Calculated properties

Within PBEsol, a vanadium-on-Sn substitution in rhombohedral cadmium titanium tin oxide (CdTi2SnO6) in R3, rhombohedral (site fraction 1/4) (remark: doubtful) is found to have a max. atomic spin moment ms of 2.235 Bohr magnetons. Within PBE+D3, the (100) facet of monoclinic Na2BiSbO4 in C2, monoclinic (d_slab = 14.7 Å) is found to have a computed smallest direct gap of 1.483 eV. Within PBE, a Ta-on-Nb substitution in hexagonal NbMoSe2Te2 in P-6m2, hexagonal (site fraction 1/4) (remark: doubtful) is found to have a density of electronic states g(E) within roughly 0.4 eV on either side of the Fermi level of 0.429 states/eV per atom. The (10-10) facet of trigonal tungsten molybdenum germanide (WMoGe2) in P-3m1, trigonal (d_slab = 10.9 Å) was studied in MACE-MPA-0 (machine-learned potential), where its surface energy per unit area equals 1.7 J/m2. A 2D sheet of orthorhombic Ge2SeTe in Pmc21, orthorhombic (2L) was studied in optB88-vdW (remark: doubtful: the cells may differ in a second way, such as a distortion that only some of them made, so their differences needn't come from the stated change), where its ionisation energy equals 4.4 eV. Within GLLB-SC, rhombohedral Ca2SeTe in R3m, rhombohedral is found to have a computed smallest direct gap of 4.957 eV. A Ta-on-Sn substitution in trigonal SnSSe in P-3m1, trigonal (25% Ta substitution) was studied in vdW-DF-cx (remark: doubtful), where its net spin magnetic moment per cell equals 0.451 Bohr magnetons and its max. atomic spin moment ms equals 0.285 Bohr magnetons. Within PBE, a Te-on-Se substitution in rock-salt lead(II) selenide in Fm-3m, cubic (site fraction 1/16) is found to have a computed largest eigenvalue gap in the neighborhood of the Fermi level of 0.401 eV and a computed energy separation between the highest filled and lowest empty states of 0.401 eV. As measured, undoped PbSe (cubic, Fm-3m) has a band gap of 0.28 eV (direct). The (110) facet of zinc-blende cadmium sulphide in F-43m, cubic (d_slab = 10.4 Å) was studied in PBEsol, where its surface energy per unit area equals 0.4 J/m2. Within HSE06@PBE, rhombohedral CdPbSSe in R3m, rhombohedral is found to have a computed energy gap of 1.1 eV. trigonal magnesium zinc selenide (MgZnSe2) in P3m1, trigonal was studied in HSE06, where its computed largest eigenvalue gap in the neighborhood of the Fermi level equals 2.855 eV and its computed energy separation between the highest filled and lowest empty states equals 2.855 eV. The (100) facet of tetragonal In3PAs2 in I-4m2, tetragonal (d_slab = 4.3 Å) was studied in PBEsol, where its ionisation energy equals 5.1 eV.